DFT results

When the reaction O2* → 2 O* on Rh(111) precovered with 2.5 Me-amd per nm² (1.57 nm² cell, Me-amd: N,N'-dimethylacetamidinate) is calculated with r2SCAN+rVV10//rev-vdW-DF2 (remark: the same calculation in rev-vdW-DF2 missed its lab check on clean surfaces' barriers; the slab's lower magnetic state isn't used), the activation barrier from the adsorbed reactant is 0.13 eV and the reverse activation barrier from the separately adsorbed products is 2.83 eV.

We ran HSE06 hybrid DFT on the S–Mg complex (S(O)–Mg(Si)) in α-quartz SiO2 (charge +1, spin 1/2, about C1 symmetry, nucleus: Mg with 4 O at 1.84 to 2.16 Å, part of the defect, 3.45 Å from the atom with the most spin) (remark: this charge is never the stable one) and found that its quadrupole coupling eQVzz/h of ²⁵Mg is 21.1 MHz, its field-gradient asymmetry η is 0.63 and its net spin on the atom (in its Voronoi cell) is -0.001 electrons.